Computed values

wurtzite AlN (P63mc), As on Al's site, charge -1, 1 unpaired electron, no free-carrier scattering, 1e20 defects/cm³; HSE06 (partly with r²SCAN force constants) + T-matrix and Boltzmann transport (remark: the same calculation in r2SCAN missed its lab check on dopants that give free carriers; the defect's scattering is probably a little low; leaves out scattering by the defect's spin or reorientation; from a small supercell, whose images affect the defect strongly); mean phonon-defect scattering rate from the force-constant change alone (2 THz): 1.7 ns⁻¹; mean phonon-defect scattering rate from the force-constant change alone (3 THz): 17 ns⁻¹; mean phonon-defect scattering rate from the force-constant change alone (4 THz): 160 ns⁻¹; mean phonon-defect scattering rate from the force-constant change alone (6 THz): 140 ns⁻¹; mean phonon-defect scattering rate from the force-constant change alone (8 THz): 140 ns⁻¹; mean phonon-defect scattering rate from the force-constant change alone (12 THz): 140 ns⁻¹
wurtzite ZnO (P63mc), Ba on Zn's site, neutral, 1e20 defects/cm³; PBEsol (partly with r²SCAN force constants) + T-matrix and Boltzmann transport (remark: the same calculation in r2SCAN missed its lab check; the longest shear waves are probably too slow); mean phonon-defect scattering rate from the force-constant change alone (0.5 THz): 0.11 ns⁻¹; mean phonon-defect scattering rate from the force-constant change alone (1 THz): 2.2 ns⁻¹
diamond-cubic Ge, boron interstitial, charge state -1, free-carrier scattering neglected, defect concentration 1 × 10²⁰ cm⁻³; PBEsol (partly with r²SCAN force constants) + T-matrix and Boltzmann transport (remark: the same calculation in r2SCAN missed its lab check on dopants that give free carriers; rough, as its electronic state depends on the k-points; the host's gap nearly or wholly closes in this functional; sensitive to a small gap between the defect's levels); mean phonon-defect scattering rate from the force-constant change alone (0.5 THz): 0.17 ns⁻¹; mean phonon-defect scattering rate from the force-constant change alone (1 THz): 4.8 ns⁻¹; mean phonon-defect scattering rate from the force-constant change alone (1.5 THz): 120 ns⁻¹; mean phonon-defect scattering rate from the force-constant change alone (2 THz): 88 ns⁻¹; mean phonon-defect scattering rate from the force-constant change alone (3 THz): 84 ns⁻¹; mean phonon-defect scattering rate from the force-constant change alone (4 THz): 67 ns⁻¹